| crystal | symmetry | theory | result |
|---|---|---|---|
| Ni₂HfGe | Cmcm, orthorhombic | r2SCAN | Ni 3d orbital occupancy per atom 8.8; nickel 3d band centre (filled states only, Fermi level at zero) -2.25 eV; Hf 5d orbital occupancy per atom 3.1; hafnium 5d band centre (filled states only, Fermi level at zero) -2.87 eV; Ge 4s orbital occupancy per atom 1.4; germanium 4s band centre (filled states only, Fermi level at zero) -9.80 eV |
| Pt₂ZrGa | Fm3̄m, cubic | r2SCAN | Ga 4p orbital occupancy per atom 2.4; gallium 4p band centre (filled states only, Fermi level at zero) -4.14 eV |
| CaPdIn | Pnma, orthorhombic | r2SCAN | Pd 4d orbital occupancy per atom 9.5; palladium 4d band centre (filled states only, Fermi level at zero) -3.03 eV; In 5s orbital occupancy per atom 1.4; indium 5s band centre (filled states only, Fermi level at zero) -5.57 eV; In 5p orbital occupancy per atom 2.5; indium 5p band centre (filled states only, Fermi level at zero) -2.32 eV |
| Zr₂Ir₃Ga | P6₃/mmc, hexagonal | r2SCAN | Ga 4p orbital occupancy per atom 2.4; gallium 4p band centre (filled states only, Fermi level at zero) -4.21 eV |